## C10H8N4S in P3221
r2SCAN+rVV10 results
electron mass (along c): 2.6 m_e

## ReBrCl6 in No. 15
r2SCAN+rVV10 results
electron mass (at 15° from c): 5.9 m_e
electron mass (at 15° from the normal to the bc plane): 9.0 m_e
electron mass (along b): 11 m_e

## K2PbSe2O8 in No. 166
DFT (r2SCAN) results
electron mass (in the ab plane): 0.46 m_e
electron mass (along c): 2.0 m_e

## C21H18O7 in No. 1
r2SCAN+rVV10 results
electron mass (at 10° from a): 10 m_e
electron mass (at 16° from b): 20 m_e

## VP2O7 in No. 2
r2SCAN+U results
electron mass (at 4° from a): 3.4 m_e
electron mass (at 7° from the normal to the ab plane): 11 m_e
electron mass (at 16° from b): 27 m_e

## C19H14NOPS in No. 2
r2SCAN+rVV10 results
electron mass (at 13° from b): 16 m_e
electron mass (at 9° from the normal to the ab plane): 20 m_e
electron mass (at 9° from a): 33 m_e

## C18H12Cl4 in No. 14
r2SCAN+rVV10 results
electron mass (along b): 3.5 m_e
electron mass (normal to the ab plane): 4.2 m_e
electron mass (along a): 5.7 m_e

## Pb3K2Br8 in No. 12
r2SCAN+rVV10 results
electron mass (along b): 0.34 m_e
electron mass (at 3° from c): 0.57 m_e
electron mass (at 3° from the normal to the bc plane): 1.3 m_e